1. Pt$_{3}$ZrS$_{8}$ in P$\bar{3}$m1, No. 164: rVV10 elastic stiffness c33 37.53 GPa, elastic stiffness c44 19.74 GPa, ν$_{H}$ 0.232
2. Ir$_{2}$Ru$_{4}$NbTa in I4/mmm, No. 139: PBEsol elastic stiffness c33 451.8 GPa, elastic stiffness c44 230.2 GPa, ν$_{H}$ 0.275, longitudinal wave speed c$_{L}$ in a polycrystal 5.962 km/s, isotropic aggregate V$_{S}$ 3.324 km/s, Debye temperature from elastic wave velocities 452.9 K
3. Ga$_{2}$Sr$_{3}$Se$_{6}$ in I4/mmm, No. 139: PBEsol elastic stiffness c33 84.11 GPa, elastic stiffness c44 7.90 GPa, ν$_{H}$ 0.414, longitudinal wave speed c$_{L}$ in a polycrystal 3.450 km/s, isotropic aggregate V$_{S}$ 1.324 km/s, Debye temperature from elastic wave velocities 149.4 K
4. Cd$_{2}$Li$_{2}$PSb in R3m, No. 160: r²SCAN elastic stiffness c33 98.92 GPa, elastic stiffness c44 29.72 GPa, ν$_{H}$ 0.245, longitudinal wave speed c$_{L}$ in a polycrystal 4.224 km/s, isotropic aggregate V$_{S}$ 2.456 km/s, Debye temperature from elastic wave velocities 290.4 K
5. InPd$_{2}$ in R3m, No. 160: HSE06 elastic stiffness c33 237.2 GPa, elastic stiffness c44 54.56 GPa, ν$_{H}$ 0.395, longitudinal wave speed c$_{L}$ in a polycrystal 3.740 km/s, isotropic aggregate V$_{S}$ 1.559 km/s, Debye temperature from elastic wave velocities 202.9 K
6. Ga$_{3}$MoSc$_{2}$ in R$\bar{3}$m, No. 166: HSE06 elastic stiffness c33 250.9 GPa, elastic stiffness c44 83.97 GPa, maximum zone-centre phonon frequency ω$_{max}$ of the modelled cell 323.5 cm⁻¹, ν$_{H}$ 0.248, longitudinal wave speed c$_{L}$ in a polycrystal 5.859 km/s, isotropic aggregate V$_{S}$ 3.392 km/s
7. TaNbS$_{3}$Te in P3m1, No. 156: rVV10 elastic stiffness c33 58.36 GPa, elastic stiffness c44 3.39 GPa, ν$_{H}$ 0.335
8. TiZr$_{2}$Mg in P4/mmm, No. 123: PBEsol elastic stiffness c33 95.23 GPa, elastic stiffness c44 53.09 GPa, free-carrier plasma energy averaged over all directions 3.736 eV, ab-plane unscreened plasma frequency 3.828 eV, Drude plasma energy ħω_p along the c axis 3.545 eV, direction-averaged resistivity scaling figure of merit (ρ$_{0λ}$) 13.43 10⁻¹⁶ Ω m²